DFT results

1. cubic CSe2 (Pa-3, cubic), at 2 GPa: LDA relative enthalpy ΔH vs. the P42/mnm polymorph -17.44 meV/atom
2. CS2 (Cmce), at 1.5 GPa: PET-OMAD-S (machine-learned potential) (remark: doubtful: it includes the strain energy of another functional's geometry) relative enthalpy ΔH vs. the P42/mnm polymorph -12.17 meV/atom